Simulation summary

* HfC [P6_3mc], biaxial ε∥ = -1%, (0001) plane: PBE (remark: doubtful) static dielectric constant 20.3
* Mg2SSe [P-4m2], +1% uniaxial strain along [110]: PBEsol static dielectric constant 7.0
* NaCl-type RbBr, (110) biaxial strain, ε∥ = +3%, ε⊥ = 0: PBEsol static dielectric constant 6.0; vs expt.: unstrained RbBr (rock salt, Fm-3m): static permittivity = 5
* ZnGaAlSe4 [I-4], at 0.5 GPa: PBEsol static dielectric constant 10.0
* AlSb, uniaxially strained by -2.4% along [110]: PBE+D3(BJ) static dielectric constant 12.9; vs expt.: unstrained AlSb (zincblende, F-43m): static permittivity = 11
* CdZn2S3 [P3m1], (0001) biaxial strain, ε∥ = +2.4%, ε⊥ = 0: PBE static dielectric constant 10.9
* HfNCl [R-3m], biaxial ε∥ = +1%, (0001) plane: PBE+D3(BJ) static dielectric constant 11.0
* AlLuO3 [P3m1], keeping the ScLuO3 lattice: PBE static dielectric constant 21.7; vs expt.: AlLuO3 (orthorhombic, Pnma): static permittivity = 12 (film, accumulation capacitance)
* MgZnSn2O6 [R3]: LDA static dielectric constant 11.9
* ScLuO3 [P3m1]: PBE static dielectric constant 24.5
* TiSi2O6 [C2], biaxial ε∥ = -1%, (100) plane: PBEsol static dielectric constant 5.6
* zinc-blende ZnSe [F-43m], +1% biaxial strain in the (001) plane: PBEsol (remark: doubtful) static dielectric constant 10.5; vs expt.: unstrained ZnSe (F-43m): static permittivity = 9.2 (300 K)